At the revPBE level, a neutral missing Si atom (site 1 of 5) in SnSi5C6 (space group Cm) (pure-element reservoirs, 36-atom supercell) (remark: doubtful: it includes the strain energy of another functional's geometry) shows a ΔEf of 6.35 eV.
According to PBEsol, a neutral Zr-on-Ti antisite defect (site 1 of 2) in ordered Zr0.25Ti0.75O2 (space group Cmmm) (pure-element reservoirs, 24-atom supercell) has a ΔEf of -0.80 eV.
According to PET-OMat-S (machine-learned potential), a neutral missing As atom (next to 4 Ga) in Ga2In2PAs3 (space group R3m) (pure-element reservoirs, 32-atom supercell) has a ΔEf of 2.79 eV.
According to PBEsol, neutral interstitial H in cubic WO3 (32-site supercell, μ_W at the W-rich limit) has a ΔEf of 2.37 eV.
At the PBEsol level, a neutral missing Ge atom in ZnGeP2 (space group P-4m2) (pure-element reservoirs, 32-atom supercell) shows a ΔEf of 3.92 eV.
At the r2SCAN+rVV10 level, a neutral S-on-Se antisite defect in PdSeS (space group P2_1/c) (pure-element reservoirs, 24-atom supercell) (remark: doubtful: it includes the strain energy of another functional's geometry) shows a ΔEf of -0.17 eV.
According to PBE+D3(BJ), a neutral missing Nb atom in WNbO4 (space group P-6m2) (pure-element reservoirs, 24-atom supercell) has a ΔEf of 2.68 eV.
At the SCAN level, a neutral missing Sn atom (4-fold site) in Sn2Si4C3Ge3 (space group P3m1) (pure-element reservoirs, 36-atom supercell) (remark: doubtful: it includes the strain energy of another functional's geometry) shows a ΔEf of 4.46 eV.
According to PBE, a neutral missing Ru atom in Al4CuRu (space group R-3m) (pure-element reservoirs, 24-atom supercell) (remark: doubtful: it includes the strain energy of another functional's geometry) has a ΔEf of 1.48 eV.
According to PBEsol, neutral interstitial S in VNb4S8 (space group P6_3/mmc) (pure-element reservoirs, 26-atom supercell) has a ΔEf of 2.45 eV.
At the PBE level, neutral interstitial Te in Ge3SSeTe (space group Cm) (24-atom supercell at -1.5% equibiaxial strain parallel to (11-20), pure elements as reservoirs) shows a ΔEf of 2.24 eV.
According to PET-MAD-S 1.6 (machine-learned potential), a neutral missing Se atom (site 4 of 7) in ordered WS0.25Se1.75 (space group P3m1) (pure-element reservoirs, 36-atom supercell) (remark: doubtful: it includes the strain energy of another functional's geometry) has a ΔEf of 3.11 eV.
At the LDA level, a neutral Mo-on-W antisite defect (site 1 of 2) in MoW2NbSe8 (space group Pmm2) (pure-element reservoirs, 24-atom supercell) (remark: doubtful: it includes the strain energy of another functional's geometry) shows a ΔEf of -0.38 eV.
According to MACE-MPA-0 (machine-learned potential), a neutral Se-on-Mo antisite (next to 3 Se and 3 Te) in Mo2SeTe3 (space group P3m1) (24-atom cell, from the pure elements) (remark: doubtful: it includes the strain energy of another functional's geometry) has a ΔEf of 3.95 eV.
At the r2SCAN level, a neutral Pd vacancy (11-fold site) in Pd6GeSi2 (space group P31m) (27-atom cell, from the pure elements) shows a ΔEf of 1.43 eV.
At the PBE level, a neutral Ge interstitial in GeSi7 (space group R3) (32-atom cell, Si-rich) shows a ΔEf of 1.45 eV.
According to PET-OMAD-S (machine-learned potential), a neutral Al-on-Cu antisite in NiCuAl (space group Imm2) (27-atom cell, from the pure elements) has a ΔEf of -0.57 eV.
At the SevenNet-l3i5+D3(BJ) (machine-learned potential) level, a neutral missing O atom (site 1 of 4) in ordered Zr0.25Hf0.75O2 (space group Pmmm) (pure-element reservoirs, 24-atom supercell) shows a ΔEf of 7.01 eV.
At the PBEsol level, a neutral Ge vacancy in SnSi3Ge4 (space group P-43m) (32-atom cell, from the pure elements) shows a ΔEf of 2.06 eV.
At the optB86b-vdW level, a neutral Sn-on-Ge antisite defect (site 3 of 5) in ordered Sn0.375Ge0.625 (space group P3m1) (32-site supercell, μ_Sn at the Sn-rich limit) (remark: doubtful: it includes the strain energy of another functional's geometry) shows a ΔEf of 0.24 eV.
According to MACE-MPA-0 (machine-learned potential), a neutral Nb-on-Ta antisite defect in ordered Ta0.5Nb0.5Co2 (space group F-43m) (pure-element reservoirs, 24-atom supercell) has a ΔEf of 0.22 eV.
At the MACE-MPA-0 (machine-learned potential) level, a neutral Hf-on-Ti antisite defect (site 1 of 2) in Ti2ZrHfO8 (space group P2) (pure-element reservoirs, 24-atom supercell) shows a ΔEf of -1.14 eV.
At the SevenNet-l3i5 (machine-learned potential) level, a neutral missing In atom in InLi (space group Pm-3m) (32-site supercell, μ_In at the In-rich limit) shows a ΔEf of 0.71 eV.
At the PBEsol level, a neutral missing F atom in RbAsF6 (space group R-3) (pure-element reservoirs, 24-atom supercell) shows a ΔEf of 3.93 eV.
According to LDA, a neutral missing S atom (site 1 of 4) in ordered Zn0.25Cd0.75S (space group Cm) (pure-element reservoirs, 32-atom supercell) has a ΔEf of 2.96 eV.
According to PBE, neutral interstitial O in ordered AlP0.4As0.6 (space group R3m) (pure-element reservoirs, 40-atom supercell) has a ΔEf of -1.97 eV.
At the PET-MAD-S 1.6 (machine-learned potential) level, a neutral missing Ti atom in B2 FeTi (32-site supercell, μ_Ti at the Ti-rich limit) shows a ΔEf of 4.15 eV.
At the r2SCAN level, a neutral missing Al atom in AlGaNP (space group Pmm2) (pure-element reservoirs, 32-atom supercell) shows a ΔEf of 4.17 eV.
At the PET-OMat-S (machine-learned potential) level, a neutral missing Sb atom in KSbS2 (space group C2/c) (pure-element reservoirs, 32-atom supercell) shows a ΔEf of 2.09 eV.
At the PBE level, neutral interstitial Zr in ZrO2 (space group Pbcn) (24-site supercell, μ_Zr at the Zr-rich limit) shows a ΔEf of 3.64 eV.
At the SevenNet-0 (machine-learned potential) level, a neutral Sn-on-Au antisite defect (next to 9 Au and 3 Sn) in SnAu5 (space group R32) (24-site supercell, μ_Sn at the Sn-rich limit) (remark: doubtful: it relaxed to a cell whose proportions differ from the given one's by over 8%) shows a ΔEf of -0.13 eV.
At the PET-OMat-S (machine-learned potential) level, a neutral Te-on-Ni antisite defect in 1T-NiTe2 (space group P-3m1) (27-site supercell, μ_Ni at the Ni-rich limit) shows a ΔEf of 2.54 eV.